C54 RuAl$_2$
functional: r²SCAN+rVV10//rev-vdW-DF2
E$_f$: -0.76 eV/atom